{"compound": "bixbyite In2O3", "space_group": "Ia-3", "system": "Pt on In's site, S6-symmetric In site, charge +1, no free-carrier scattering, 1e20 defects/cm³", "method": "r2SCAN + T-matrix and Boltzmann transport", "remark": "this method missed its lab check on dopants that give free carriers; the defect's scattering is probably a little low", "mean phonon-defect scattering rate (0.5 THz) [ns⁻¹]": 0.025, "mean phonon-defect scattering rate (1 THz) [ns⁻¹]": 0.36, "mean phonon-defect scattering rate (1.5 THz) [ns⁻¹]": 1.7, "mean phonon-defect scattering rate (2 THz) [ns⁻¹]": 5.2, "mean phonon-defect scattering rate (3 THz) [ns⁻¹]": 18, "mean phonon-defect scattering rate (4 THz) [ns⁻¹]": 28}
{"compound": "antipolar Pbca phase of ZrO2 with Sr substituted on 3.12% of the cation sites and 1.56% of the O sites vacant for charge compensation", "system": "polar-phase (001) in-plane lattice, ε∥ = -1%, this phase in its lowest-energy epitaxial orientation, single quasirandom Zr31SrO63 supercell", "method": "r2SCAN", "remark": "not checked against measurements", "energy relative to the polar Pca21 film [meV per formula unit]": -15.5}
{"compound": "non-crystalline InGaZnO4 formed by cooling at 270 kelvin per picosecond", "system": "Zn atom (bonded to 4 O at 1.94 to 2.04 Å), quenched sample no. 5, free of defects", "method": "r2SCAN", "remark": "such values missed their lab check; a learned potential made the glass", "quadrupole coupling C_Q of ⁶⁷Zn [MHz]": 26.3, "field-gradient asymmetry η": 0.65}
{"compound": "near-interface Si dangling bond (back bonds: 2 N, 1 O) in Si2N2O on Si(001)", "system": "3.4 Å into the amorphous Si2N2O from interface 2, total charge +1, reaction: Si-H + H on an anion → bare Si + H2", "method": "r2SCAN + transition-state theory with a kT/h prefactor", "remark": "one path at one site in one model; the bonds that change differ from those named; the reactants have a lower arrangement; not checked against measurements", "log10 of the zero-point-corrected forward rate per second (at 125 °C)": 9.3, "log10 of the zero-point-corrected forward rate per second (at 400 °C)": 11.0}
{"compound": "amorphous gallium-zinc oxide (1:2 Ga:Zn)", "system": "O atom (bonded to 2 Ga and 1 Zn; to 3 Ga without the defect; 2.50 Å from the defect) at an O vacancy (charge +2; the missing O was bonded to 1 Ga and 2 Zn; nearest metals Zn at 2.1 Å, Ga at 2.5 Å, Zn at 2.5 Å, Ga at 2.6 Å and Ga at 3.7 Å)", "method": "LAK on r2SCAN geometries", "remark": "such values missed their lab check; a learned potential made the glass", "quadrupole coupling C_Q of ¹⁷O [MHz]": 3.87}
{"compound": "α-quartz SiO2", "space_group": "P3221", "system": "interstitial Ag, in its lowest form at each charge", "method": "HSE06", "remark": "a doubtful state; not checked against measurements", "transition level above valence band (+1/-1) [eV]": 5.51, "pressure coefficient of the transition level's height above the valence band (+1/-1) [meV/GPa]": 96, "pressure coefficient of the transition level's depth below the conduction band (+1/-1) [meV/GPa]": 9}
{"compound": "aqueous-phase reaction between NH3 and Ge(OH)2(SiH3)2 forming Ge(OH)2(NH2)(SiH3) and SiH4", "system": "undissociated species, c = 1 mol/L, pure H2O as implicit solvent only", "method": "LC-ωPBE-D3(BJ)/SMD//B3LYP-D4", "remark": "checked against only a few measurements", "Gibbs energy of reaction at 25 °C [kJ/mol]": -7.4}
{"compound": "organosilicate glass (SiCOH) with CH3/Si = 2/3 (Si27C18O45H54 model)", "system": "reaction Si-O + NH3 → Si-NH2 + H-O of one molecule with one Si-O bond, at one 1.63 Å bond picked for a low product, with the attacked Si bonded to 3 O and 1 C, and the leaving O to 2 Si at an angle of 138° to the bond, before the molecule comes", "method": "r2SCAN+rVV10", "remark": "the glass is a bond-switching model", "Bader charge of the attacked Si [e]": 3.15, "Bader charge of the leaving O [e]": -1.64}
{"compound": "wurtzite AlN", "space_group": "P63mc", "system": "Ge on Al's site next to a vacancy of N, in its lowest form at each charge", "method": "HSE06", "remark": "not checked against measurements", "lowest principal value of the elastic dipole (positive if it expands the crystal) (charge +2, Fermi level at the valence band top) [eV]": -5.7, "middle principal value of the elastic dipole (positive if it expands the crystal) (charge +2, Fermi level at the valence band top) [eV]": -3.4, "highest principal value of the elastic dipole (positive if it expands the crystal) (charge +2, Fermi level at the valence band top) [eV]": 14.3}
{"compound": "P42/nmc tetragonal ZrO2, Ga on 6.25% of cation sites, compensating O vacancies on 1.56% of O sites", "system": "fully relaxed, single Zr30Ga2O63 SQS", "method": "HSE06", "remark": "the same calculation in r2SCAN+rVV10 missed its lab check", "mean static permittivity (at fixed strain)": 44.8, "lowest principal static permittivity (at fixed strain)": 19.2, "middle principal static permittivity (at fixed strain)": 51.0, "highest principal static permittivity (at fixed strain)": 64.3}
{"compound": "reaction Ir(acac)(CO)2(g) + 6 Al(CH3)2Cl(g) → IrAl3(s) + AlH2(acac)(g) + 2 AlCl3(g) + 6 C2H2(g) + 2 CO(g) + 11 H2(g)", "system": "acac: acetylacetonate", "method": "ωB97M(2) with measured sublimation enthalpies and rev-vdW-DF2's formation energy of the solid", "remark": "the same calculation in ωB97M-V missed its lab check", "reaction enthalpy at 298 K [eV]": 15.99}
{"compound": "polar orthorhombic Hf0.5Zr0.5O2 (space group 29) with cation-site Ca at 6.25% and compensating O vacancies on 3.12% of the O sublattice", "system": "single-domain (111) epitaxial film at 0% in-plane biaxial strain, single Hf15Zr15Ca2O62 SQS, 1 ∥ long axis, 3 ∥ polarization defined relative to the fluorite phase", "method": "LDA", "remark": "not checked against measurements", "piezoelectric constant d33,f of a clamped film (along its normal) [pm/V]": -1.04}
{"compound": "thermal ALD cycle Ni(PF3)4 → purge → SiH4 → purge → H2 → purge for NiSi on the Ni/Si-terminated (111) surface of NiSi", "system": "doses: 10 Pa for 2 s then 100 Pa for 10 s then 100 Pa for 10 s, with 5 s purges", "method": "a mean-field microkinetic model on r2SCAN+rVV10//rev-vdW-DF2 (worse than guessing on published processes)", "remark": "this model missed its lab check; no growth of NiSi; that may be false, as this functional puts deposition too far uphill", "net Ni growth per cycle (200 °C) [atoms/nm²]": 0.00, "net Si growth per cycle (200 °C) [atoms/nm²]": 0.00, "net Ni growth per cycle (300 °C) [atoms/nm²]": 0.00, "net Si growth per cycle (300 °C) [atoms/nm²]": 0.00, "net Ni growth per cycle (400 °C) [atoms/nm²]": 0.00, "net Si growth per cycle (400 °C) [atoms/nm²]": 0.00}
{"compound": "Ni + I system (two neutral atoms in free space)", "system": "lowest state found, referenced to the free atoms", "method": "scalar-relativistic r2SCAN", "remark": "not checked against measurements", "interaction energy (1.3 Å apart) [eV]": 37.51, "interaction energy (1.4 Å apart) [eV]": 22.90, "interaction energy (1.5 Å apart) [eV]": 13.46, "interaction energy (1.6 Å apart) [eV]": 7.312, "interaction energy (1.8 Å apart) [eV]": 0.696, "interaction energy (2 Å apart) [eV]": -1.981}
{"compound": "zinc blende GaN with compensating vacancies on 2.08% of the cation sites and compensating vacancies on 2.08% of the N sites", "system": "stress-free, Ga47N47 cell", "method": "r2SCAN", "remark": "not checked against measurements; sensitive to the k-mesh or electronic state", "energy relative to the wurtzite phase [meV per formula unit]": 19.9}
{"compound": "cubic H2Lu", "system": "geometry optimized at the r²SCAN level", "method": "r2SCAN with spin–orbit coupling + Boltzmann transport with a constant mean free path", "remark": "the same calculation in r2SCAN missed its lab check", "apparent carrier density from the size of the mean Hall coefficient at 295 K [×10²² cm⁻³]": 45.0, "Hall mobility at 295 K per nm of mean free path [cm²/(V s)]": 0.0996}
{"compound": "dimer-reconstructed Si(100)-(2×1) surface with each dimer atom capped by one H", "system": "etch step (*Si)2(*SiH)SiF + HF(g) → (*Si)(*SiH)SiF2 + *SiH (HF breaking the Si-Si back bond), 1.18 nm² surface cell", "method": "r2SCAN+rVV10", "zero-point correction to the activation barrier (from the adsorbed state) [eV]": -0.14, "zero-point correction to the transition-state energy (relative to the separated reactants) [eV]": -0.07, "zero-point correction to the adsorption energy before reaction [eV]": 0.07, "zero-point correction to the reaction energy (from the separated reactants to the product) [eV]": 0.02}
{"compound": "an isolated pair of neutral I and Ta atoms", "system": "lowest electronic state found, relative to the separate atoms", "method": "scalar-relativistic CCSD(T)", "remark": "not checked against measurements; lacks spin-orbit coupling, which matters here; less sure, as one determinant describes the pair poorly", "interaction energy (2 Å apart) [eV]": 2.145, "interaction energy (2.4 Å apart) [eV]": -2.591}
{"compound": "Os", "space_group": "P6_3/mmc, no. 194", "system": "freestanding NW (wire axis ∥ [10-10], D = 1.65 nm), temperature 300 K, axial current flow, 72 atoms in the 1D unit cell", "method": "r2SCAN", "remark": "not checked against measurements; the k-mesh may miscount a channel", "ballistic conductance [G₀]": 12.6, "ballistic conductance per cross-sectional area [×10¹⁵ S/m²]": 0.458, "ratio to the bulk's ballistic conductance per area": 0.408, "ratio to the bulk's conductivity (at the same constant relaxation time)": 0.0958}
{"compound": "(Ca, F) co-doped anatase TiO2 (1 Ca_Ti + 2 F_O in 16 f.u.)", "system": "lowest-energy configuration found, relaxed to zero stress, space group P-4m2, parent anatase axes with a ≤ b, single domain at 0 K and constant strain", "method": "LDA", "remark": "the same calculation in r2SCAN+rVV10 missed its lab check", "permittivity between fields of ±1 MV/cm (along b)": 43.5, "polarization induced by 1 MV/cm (along b) [μC/cm²]": 3.77, "energy density stored at 1 MV/cm (along b) [J/cm³]": 1.89}
{"compound": "amorphous Si3N4 with 4.3 NH2 and 4.3 NH per nm²", "system": "reaction N-H* + Hf(NEtMe)4 → N-Hf(NEtMe)3* + HNEtMe (Hf(NEtMe)4 = tetrakis(ethylmethylamido)hafnium), 2.33 nm² cell, gas at 10 Pa", "method": "transition-state theory on ωB97M-V//r2SCAN+rVV10", "remark": "r2SCAN+rVV10 missed its lab check on sticking probabilities; its edge-sharing tetrahedra may be unusually reactive; one patch of a glass that a learned potential made; the slab has a lower form", "log10 of the net rate per site in s⁻¹, ignoring competing reactions (150 °C)": 4.0, "log10 of the net rate per site in s⁻¹, ignoring competing reactions (250 °C)": 2.7, "log10 of the net rate per site in s⁻¹, ignoring competing reactions (350 °C)": 1.5, "log10 of the net rate per site in s⁻¹, ignoring competing reactions (450 °C)": 0.6}
{"compound": "gaseous WO2Cl", "method": "ωB97M-V//ωB97X-D3(BJ)", "ground-state spin multiplicity": 2}
{"compound": "gaseous SnF4(NHMe2)", "system": "name: (dimethylamine)tetrafluorotin", "method": "binary-encounter-Bethe (BEB) theory on Hartree-Fock orbitals with an ωB97M-V threshold", "remark": "not checked against measurements", "peak total electron-impact ionization cross section [Å²]": 13.2, "electron energy at the peak of the ionization cross section [eV]": 101}
{"compound": "shorted FeCAP made of (001)-oriented Pca21 Hf0.5Zr0.5O2 and Mo(110) electrodes", "system": "8 cation planes thick, ordered alloy, bcc Mo strained to fit the film, abrupt single-domain model, polarization counted from cubic fluorite, with 1/2 O removed and 1/2 F added for each outermost cation at its top interface, polarized away from the top interface", "method": "PBEsol on r2SCAN+rVV10 geometries", "remark": "not checked against measurements; includes any change in the interface's reconstruction", "energy change from the stoichiometric interface (relative to O2 and F2 at 0 K, uncorrected) [eV per O replaced]": 0.52}